{"formula": "a-InGaZnO (In:Ga:Zn = 1:3:6)", "case": "O atom (bonded to 1 Ga and 3 Zn; 3.49 Å from the defect) at interstitial H (charge -1; as a hydroxyl; nearest metals Ga at 2.5 Å, Zn at 2.5 Å, In at 3.0 Å, In at 3.0 Å and Ga at 3.0 Å)", "xc": "r2SCAN", "remark": "such values missed their lab check; a learned potential made the glass; it may ionize in a larger cell; metals trap two of the electrons, and in HSE06 such forms are almost never as stable as charge +1", "¹⁷O quadrupolar coupling constant C_Q [MHz]": -2.57, "η_Q": 0.38}
{"formula": "Mg on Al's site near the interface of amorphous Al2O3 on amorphous InGaZnO4", "case": "0.5 Å into the amorphous Al2O3 from interface 2, at a site bonded to 4 O", "xc": "HSE06", "remark": "one site in one model; shallow levels aren't counted", "stable charge state q at E_F = E_V (amorphous InGaZnO₄) [e]": 1, "charge state of lowest formation energy at the conduction band minimum of amorphous InGaZnO₄ [e]": -1}